Computed values

| formula | functional | result |
|---|---|---|
| F–Si–NH–Si–Br surface dimer | DFT (PBE) | steric and strain contribution to the energy 0.28 eV per dimer; electron removal energy 5.24 eV |
| H₃C-Si-O-Si(O)(O)-OH dimer structure at a strain of +2% | DFT (PBE) | steric and strain contribution to the energy 0.15 eV per dimer; electron removal energy 4.26 eV |
| +0.5% strained F-Si(O)-O-Si-CH₃ dimer | DFT (PBE) | steric and strain contribution to the energy 0.54 eV per dimer; electron removal energy 5.16 eV |
| H–Si–O–Si–NH2 dimers at +0.5% strain | DFT (PBE) | steric and strain contribution to the energy 0.00 eV per dimer |